DFT results

Q: What does RPBE ΔSCF on r2SCAN+rVV10 geometries give for a Br atom (bonded to 3 Ru of the surface) of reacted Br2 (split into 2 × Br (on Ru)) on Ru(0001) with one fcc-bound H atom per top-layer Ru atom (coverage 0.99 per nm²) (remark: not checked against measurements; other products may be lower)?
A: The core-level Br 3d5/2 binding-energy shift (relative to Br bonded to Br in gaseous Br2, after adding the adsorbate-free surface's work function) is -3.45 eV.